Computed values

r2SCAN+rVV10//rev-vdW-DF2 gives Ni(CO)4 adsorbed on Al/Ni-terminated NiAl(110) precovered with 3.2 CH3 per nm² (0.94 nm² cell) (remark: the same calculation in rev-vdW-DF2 missed its lab check on clean surfaces; it may split as it lands; it binds differently on the clean surface) an adsorption energy penalty vs. the clean surface (positive = weaker binding) of -1.49 eV. PBE0-D3(BJ)//ωB97X-D3(BJ) predicts that the gas-phase dissociation Ru(PhEt)(C4H6) → Ru(C4H6) + PhEt (PhEt: ethylbenzene, ligand: butadiene) (remark: not checked against measurements) has a bond dissociation energy (BDE) at 0 K of 3.08 eV. B2GP-PLYP-D3(BJ)//ωB97X-D3(BJ) predicts that the gas-phase dissociative electron attachment e⁻ + HfMeF2 → HfMeF + F⁻ (remark: not checked against measurements; the spin-orbit correction may lower a closed shell slightly too much) has a thermochemical threshold at 0 K of 3.47 eV. rev-vdW-DF2 predicts that SiCl₂I* on Si-terminated HfSi(210) (cell axes b < c < a) has a nearest-neighbour Cl_ads–Hf_surf distance of 2.61 Å, a nearest-neighbour Si_ads–Hf_surf distance of 2.64 Å, a nearest-neighbour I_ads–Hf_surf distance of 2.99 Å, a maximum Cl–Si bond distance in the adsorbate of 2.31 Å and an intramolecular Si–I bond length of the adsorbed species of 2.75 Å. r2SCAN-D4//ωB97X-D3(BJ) predicts that the fragmentation of an isolated Mo(C₂H₄)(CO)₂ molecule into Mo(C₂H₄)(CO)⁻ and CO upon electron attachment (remark: not checked against measurements; a ground state's spin is unsure) has a thermochemical threshold at 0 K of 1.43 eV. PBEsol ΔSCF on r2SCAN+rVV10 geometries predicts that an N atom (bonded to 3 C, and to Ru of the surface; one of 2 alike) of intact adsorbed 1,3-dimethylimidazol-2-ylidene on Ru(0001), with a quarter layer of O in hcp hollows (2×2) (coverage 0.99 per nm²) (remark: not checked against measurements; a bond of the surface opens) has a core-level N 1s binding-energy shift (relative to N bonded to 3 C in gaseous IMe, after adding the adsorbate-free surface's work function) of -0.02 eV. r2SCAN+rVV10 gives the tetragonal P42/nmc phase of Hf₀.₅Zr₀.₅O₂ with La (3.12% of cation sites) and Ga (3.12% of cation sites), charge-balanced by vacancies on 1.56% of the O sublattice (stress-free, one quasi-random Hf15Zr15LaGaO63 cell) (remark: this method missed its lab check) a total energy difference with respect to the polar Pca2_1 polymorph of 13.2 meV per formula unit. HSE06 on r2SCAN geometries predicts that an O atom (bonded to 1 Ga and 3 Zn; 3.38 Å from the defect) at an O vacancy (charge +2; the missing O was bonded to 1 Ga and 2 Zn; nearest metals Zn at 2.3 Å, Zn at 2.6 Å, Zn at 2.7 Å, Zn at 2.7 Å and Ga at 3.1 Å) in amorphous Ga-Zn-O with Ga:Zn = 1:5 (remark: such values missed their lab check; a learned potential made the glass; includes a lasting rearrangement of the glass) has a nuclear quadrupole coupling constant C_Q of ¹⁷O of -3.44 MHz. DD-PBE0 on HSE06 geometries predicts that Ge_Ti in anatase (titania) (charge +1, spin 1/2, about Cs symmetry, nucleus: Ti with 6 O at 1.87 to 2.30 Å, 2.3 Å from the atom with the most spin) has an isotropic hyperfine parameter a for ⁴⁷Ti of 1.43 MHz, a dipolar hyperfine constant T for ⁴⁷Ti (A∥ = a_iso + 2T) of 0.02 MHz, a nuclear quadrupole coupling constant CQ of ⁴⁷Ti of 26.1 MHz and a ∫(ρ↑ − ρ↓) dV over the atom's Voronoi cell of -0.009 electrons. r2SCAN+rVV10 on r2SCAN geometries gives cleavage on the (110) plane of RuSi (Pm-3m) (cut between atomic planes 2.06 Å apart, with Ru and Si outermost on both sides) (remark: not checked against measurements) a relaxed work of separation W_sep in the 1×1 surface cell (both surfaces combined) of 4.01 J m-2, a rigid decohesion energy (sum over both surfaces, no relaxation) of 4.36 J m-2 and a rigid-block cohesive strength estimated at the separation of maximum traction in r2SCAN of 32.6 GPa. ωB97M-V//ωB97X-D3(BJ) gives the gas-phase dissociative electron attachment e⁻ + Ti(NMe2)2(OH) → Ti(NMe2)2 + OH⁻ (remark: not checked against measurements) a thermochemical threshold at 0 K of 3.57 eV. ωB97X-D3(BJ) gives the gas-phase silylation Ru(acac)2(CO)2 + Si2H6 → Ru(SiH3)(acac)(CO)2 + SiH3OC(CH3)(CHC(CH3)(O)) (acac: acetylacetonate) a ΔS_rxn at 298 K and 1 bar of 36.2 J/(mol K) and a zero-point energy correction to the reaction enthalpy of 4.5 kJ mol⁻¹. r2SCAN-D4//ωB97X-D3(BJ) predicts that the gas-phase ion-pair formation e⁻ + SiMe2(SMe) → SiMe(SMe)⁺ + CH3⁻ + e⁻ (remark: not checked against measurements) has a thermochemical threshold at 0 K of 10.03 eV. harmonic transition-state theory on optB88-vdW//rev-vdW-DF2 predicts that the reaction H2O* + O* → 2 OH* on Si-terminated tetragonal MoSi2(112) (remark: the same calculation in rev-vdW-DF2 missed its lab check on barriers) has a lg(k_rev/s⁻¹) at 300 °C, site-normalised, unit coverages of 1.0. TASK gives substitutional N on the O site plus added F near the a-SiO₂/a-InGaZnO₄ heterointerface (interface model 2) (1.5 Å into the amorphous InGaZnO4 from interface 1) (remark: one site in one model; one charge is only metastable; the glass itself may hold the carrier; includes a wider rearrangement of the stack; an unsure charge correction; its depth differs with its charge; the same calculation in HSE06 missed its lab check) a +4/+3 CTL referenced to the VBM of amorphous InGaZnO₄ of -0.97 eV. LAK gives La₅Ni₂Al₃ (Cmcm, #63) (r2SCAN structure, axes b < c < a) a ballistic conductance per unit area across the (111) plane of 0.253 ×10¹⁵ S/m². HSE06 on r2SCAN geometries gives an O atom (bonded to 3 In and 1 Zn at 1.94 to 2.32 Å) in amorphous In-Ga-Zn oxide (In:Ga:Zn = 2:1:3) (defect-free, quenched sample 1) (remark: such values missed their lab check; a learned potential made the glass; the sign means little, as η is near 1) a nuclear quadrupole coupling constant C_Q of ¹⁷O of 2.26 MHz. r2SCAN-D4/SMD//B3LYP-D4 predicts that the aqueous reaction H2O + [GeF6]²⁻ → HF + [GeF5(OH)]²⁻ (undissociated molecules at 1 mol/L in pure water, no explicit solvent) (remark: checked against only a few measurements; the continuum hydrates HF too weakly; continuum solvation is poor at so high a charge) has a reaction free energy at 25 °C of 56.9 kJ mol⁻¹. r2SCAN+rVV10//rev-vdW-DF2 predicts that the reaction CH3OH* → CH3* + OH* on Ir(211) (remark: the same calculation in rev-vdW-DF2 missed its lab check) has an activation energy from the adsorbed reactant of 1.60 eV and a transition-state energy referenced to the vapor-phase reactant of 0.49 eV. ωB97M-V//ωB97X-D3(BJ) gives the gas-phase dissociation GeH2(NHMe2)⁻ (in loosely held pieces) → GeH(NHMe2) + H⁻ (remark: not checked against measurements) a reaction energy for dissociation at 0 K of 2.44 eV. DD-r2SCAN predicts that W_Hf in baddeleyite-type hafnium dioxide (net spin 0 μB at charge +2 and 1 μB at charge +1) has a mass-weighted atomic displacement between the relaxed +2 and +1 charge states of 1.62 amu^½ Å and a maximum ionic displacement between the +2 and +1 charge states of 0.12 Å. r2SCAN+rVV10 gives NH3 adsorbed on bare zinc-blende ZnS(110) (coverage 0.82 per nm², intact) a Bader net charge on the adsorbed molecule or its fragments of 0.11 e and a vacuum energy level shift on adsorption of -0.65 eV. r2SCAN with semicore states gives a Zn atom (bonded to 5 O at 2.05 to 2.11 Å) in amorphous Ga-Zn-O with Ga:Zn = 5:1 (defect-free, quenched sample 2) (remark: such values missed their lab check; a learned potential made the glass) an electric quadrupole interaction constant C_Q(⁶⁷Zn) of 13.0 MHz. r2SCAN meta-GGA gives the intrinsic SF on (111) in random-alloy ZB Ga₀.₆₆₇In₀.₃₃₃As (without segregation) (remark: this method missed its lab check) a stacking fault energy of 40.2 mJ/m². DFT (PBEsol) predicts that Ru4 cluster on defective freestanding 1L-MoS₂, with 1 of every 16 top-face S atoms missing (lowest form found, unreacted with the surface) (remark: the same calculation in r2SCAN+rVV10 missed its lab check; each separated part has a vacancy of its own; rests on an intact structure that is metastable against reacting with the surface) has an energy gain per atom on clustering of isolated adatoms (positive if clustering is favourable) of 0.02 eV, a dissociation energy for loss of one atom as an isolated adatom of 0.09 eV and a fragmentation energy, N → 2 + 2 atoms, both fragments adsorbed of 0.32 eV. transition-state theory with Eckart tunneling on PW6B95-D3(BJ)//ωB97X-D3(BJ) predicts that the TaF₄ + CH₃F abstraction channel of the gas-phase TaF₅ + CH₃ reaction (remark: not checked against measurements; strong spin-orbit coupling is left out) has a log10 k at 100 °C (high-pressure limit, k in cm³ molecule⁻¹ s⁻¹) of -29.9, a log10 k at 200 °C (high-pressure limit, k in cm³ molecule⁻¹ s⁻¹) of -26.2, a log10 k at 300 °C (high-pressure limit, k in cm³ molecule⁻¹ s⁻¹) of -23.7 and a log10 k at 400 °C (high-pressure limit, k in cm³ molecule⁻¹ s⁻¹) of -22.0. ωB97X-D3(BJ) predicts that gaseous CH2Br2⁺ (doublet, rearranged, cation of: dibromomethane) has an energy of zero-point vibrations of 0.775 eV, a lowest harmonic vibrational frequency of 199 cm⁻¹ and a max. harmonic vib. freq. of 3278 cm⁻¹. ωB97M-V/C-PCM//B3LYP-D4 gives Cl⁻ attack on an In(OH)₂(H₂O)-OIn(OH)₂(H₂O) cluster representing In₂O₃ with In–O bond rupture in aqueous medium (3 further explicit waters, etchant at 1 mol/L, a path on which the metal first binds the new group) (remark: this method missed its lab check; the change with temperature is unreliable; the metal has fewer neighbors than in many solids, so may react far more easily than its film; the metal may hold too few waters; ωB97M-V's barriers on metals are below measured ones; forms with a further bridge, which can be much lower, were left out) a decadic logarithm of the Eyring–Polanyi rate per bond in s⁻¹ at 80 °C with etchant at 1 mol dm⁻³ of 4.6. HISS gives a Si dangling bond (backed by three Si, a centre of the Pb family) near the interface of interface model 2 of SiO₂ on Si(001) (1.1 Å into the Si from interface 1, total charge 0, reaction: Si-H → H in one of that atom's back bonds) (remark: one path at one site in one model; the same calculation in HSE06 missed its lab check) a forward reaction barrier of 1.84 eV, a reverse barrier of 0.27 eV and a reaction energy (negative = exothermic) of 1.57 eV. LDA + Kubo-Greenwood on PBEsol geometries predicts that randomly placed Ti vacancies in TiSi (Pnma) (12.0 per 100 lattice sites, or 24% of the Ti sites, atoms at rest, averaged over directions) (remark: not checked against measurements; may be somewhat high, as the method gives the perfect crystal a resistivity too; the host has few or slow carriers, so it may be off severalfold) has a residual electrical resistivity of 202 micro-ohm cm and a ρ_res/c (c = defect concentration) of 17 μΩ cm per % of sites. PBE0-D3(BJ) on r2SCAN+rVV10 geometries gives the reaction Si-O + HF → Si-F + H-O of one molecule with one Si-O bond in amorphous Al2SiO5 (at one 1.57 Å bond picked for a low transition state, with the attacked Si bonded to 4 O, and the leaving O to 1 Si and 1 Al at an angle of 121° to the bond) (remark: barely checked against measurements; a learned potential made the glass; other bonds change too; probably about 0.2 eV too low, to judge by coupled cluster on molecules; the search is unsure in glasses with a metal; the attacked bond doesn't fully break) a TS energy (relative to the isolated molecule and bare glass) of -0.08 eV and an energy barrier relative to the most stable pre-reaction complex at the bond of 0.12 eV. r2SCAN meta-GGA gives Nᵢ in cubic boron monoarsenide (F4̄3m, #216) (charge -1) a dNN(N–B) of 1.38 Å, a dNN(N–As) of 1.72 Å, a separation of nitrogen from its 2nd nearest neighbouring arsenic atom of 2.32 Å and a nitrogen–boron separation for the 2nd to 3rd closest neighbouring boron atoms of 2.67 Å.